When HfNiRh2 [P4/mmm] is calculated with DFT (r2SCAN), the largest site-resolved magnetic moment is 0.63 μ_B, the magnetisation μ0M is 0.20 T, the spin polarization ratio at the Fermi energy (absolute value) is 1 % and the energy advantage of parallel spin alignment over the best alternative arrangement is 14 meV per magnetic atom. We ran DFT (r2SCAN) on AuCo8Ge8Te7 [#1] (remark: the magnetic order is undecided) and found that its largest site-resolved magnetic moment is 0.65 μ_B, its magnetisation μ0M is 0.03 T, its spin polarization ratio at the Fermi energy (absolute value) is 89 % and its energy advantage of parallel spin alignment over the best alternative arrangement is 0.0 meV per magnetic atom. We ran DFT (r2SCAN) on MnCd31Se32 [#2] (remark: the magnetic order is undecided) and found that its largest site-resolved magnetic moment is 4.46 μ_B, its magnetisation μ0M is 0.04 T and its energy advantage of parallel spin alignment over the best alternative arrangement is 0.0 meV per magnetic atom. When CrSr2O4 [#71] is calculated with r2SCAN+U, the largest site-resolved magnetic moment is 1.65 μ_B, the magnetisation μ0M is 0.00 T and the energy advantage of parallel spin alignment over the best alternative arrangement is -59 meV per magnetic atom. When PdMg4Ca7O12 [#156] is calculated with PBE0, the largest site-resolved magnetic moment is 1.30 μ_B and the magnetisation μ0M is 0.00 T. We ran DFT (r2SCAN) on OsGa16La7O36 [#8] (remark: the magnetic order is undecided) and found that its largest site-resolved magnetic moment is 0.54 μ_B, its magnetisation μ0M is 0.02 T and its energy advantage of parallel spin alignment over the best alternative arrangement is 0.0 meV per magnetic atom. We ran DFT (r2SCAN) on RhO2 [P42/mnm] (remark: the magnetic order is undecided) and found that its largest site-resolved magnetic moment is 0.32 μ_B, its magnetisation μ0M is 0.26 T, its spin polarization ratio at the Fermi energy (absolute value) is 21 % and its energy advantage of parallel spin alignment over the best alternative arrangement is 0.2 meV per magnetic atom. We ran r2SCAN+rVV10 on AgB26N27 [#8] and found that its largest site-resolved magnetic moment is 0.28 μ_B, its magnetisation μ0M is 0.00 T and its energy advantage of parallel spin alignment over the best alternative arrangement is -64 meV per magnetic atom. We ran r2SCAN+rVV10 on 3R-NbSe2 (remark: the magnetic order is undecided) and found that its largest site-resolved magnetic moment is 0.54 μ_B, its magnetisation μ0M is 0.15 T, its spin polarization ratio at the Fermi energy (absolute value) is 71 % and its energy advantage of parallel spin alignment over the best alternative arrangement is 3 meV per magnetic atom. When Sn2MnO6 [#60] is calculated with hybrid DFT (HSE06) (remark: the magnetic order is undecided), the largest site-resolved magnetic moment is 2.58 μ_B, the magnetisation μ0M is 0.00 T and the energy advantage of parallel spin alignment over the best alternative arrangement is -1 meV per magnetic atom. We ran DFT (r2SCAN) on Hf3Se2 [#164] (remark: the magnetic order is undecided) and found that its largest site-resolved magnetic moment is 0.11 μ_B, its magnetisation μ0M is 0.06 T and its spin polarization ratio at the Fermi energy (absolute value) is 17 %. We ran DFT (r2SCAN) on Mn3Al9Si [P63/mmc] and found that its largest site-resolved magnetic moment is 1.95 μ_B, its magnetisation μ0M is 0.33 T, its spin polarization ratio at the Fermi energy (absolute value) is 5 % and its energy advantage of parallel spin alignment over the best alternative arrangement is 7 meV per magnetic atom. We ran r2SCAN+U on MnMg3O4 [#65] and found that its largest site-resolved magnetic moment is 4.22 μ_B, its magnetisation μ0M is 0.00 T and its energy advantage of parallel spin alignment over the best alternative arrangement is -27 meV per magnetic atom. When VMg2O3 [#164] is calculated with hybrid DFT (HSE06), the largest site-resolved magnetic moment is 2.17 μ_B, the magnetisation μ0M is 0.00 T and the energy advantage of parallel spin alignment over the best alternative arrangement is -284 meV per magnetic atom. We ran DFT (r2SCAN) on Sn2CuCoSc2 [#26] and found that its largest site-resolved magnetic moment is 1.49 μ_B, its magnetisation μ0M is 0.00 T, its spin polarization ratio at the Fermi energy (absolute value) is 0.00 % and its energy advantage of parallel spin alignment over the best alternative arrangement is -59 meV per magnetic atom. We ran DFT (r2SCAN) on HfCrAgS4 [#74] and found that its largest site-resolved magnetic moment is 2.79 μ_B, its magnetisation μ0M is 0.00 T and its energy advantage of parallel spin alignment over the best alternative arrangement is -9 meV per magnetic atom. When ZrVSi [P4/nmm] is calculated with DFT (r2SCAN) (remark: the magnetic order is undecided), the largest site-resolved magnetic moment is 0.32 μ_B, the magnetisation μ0M is 0.00 T, the spin polarization ratio at the Fermi energy (absolute value) is 0.00 % and the energy advantage of parallel spin alignment over the best alternative arrangement is 0.0 meV per magnetic atom. We ran r2SCAN+U on TaCrO4 [#109] and found that its largest site-resolved magnetic moment is 2.44 μ_B, its magnetisation μ0M is 0.00 T and its energy advantage of parallel spin alignment over the best alternative arrangement is -1 meV per magnetic atom. When Ga7PdAg8O16 [#12] is calculated with hybrid DFT (HSE06), the largest site-resolved magnetic moment is 0.55 μ_B, the magnetisation μ0M is 0.00 T and the energy advantage of parallel spin alignment over the best alternative arrangement is -12 meV per magnetic atom. We ran DFT (r2SCAN) on MnRuSn4 [I422] (remark: the magnetic order is undecided) and found that its largest site-resolved magnetic moment is 3.50 μ_B, its magnetisation μ0M is 0.33 T, its spin polarization ratio at the Fermi energy (absolute value) is 27 % and its energy advantage of parallel spin alignment over the best alternative arrangement is -2 meV per magnetic atom. When NiCo5 [#189] is calculated with DFT (r2SCAN), the largest site-resolved magnetic moment is 1.91 μ_B, the magnetisation μ0M is 1.74 T, the spin polarization ratio at the Fermi energy (absolute value) is 69 % and the energy advantage of parallel spin alignment over the best alternative arrangement is 145 meV per magnetic atom. When Cr3S4-type FeTi2S4 [C2/m] is calculated with DFT (r2SCAN), the largest site-resolved magnetic moment is 3.05 μ_B, the magnetisation μ0M is 0.21 T, the spin polarization ratio at the Fermi energy (absolute value) is 65 % and the energy advantage of parallel spin alignment over the best alternative arrangement is 9 meV per magnetic atom. We ran r2SCAN+rVV10 on CuRh2Ti [#123] and found that its largest site-resolved magnetic moment is 0.06 μ_B, its magnetisation μ0M is 0.03 T and its spin polarization ratio at the Fermi energy (absolute value) is 17 %. When W7CoY16O48 [#1] is calculated with r2SCAN0 (remark: the magnetic order is undecided), the largest site-resolved magnetic moment is 0.80 μ_B and the magnetisation μ0M is 0.04 T.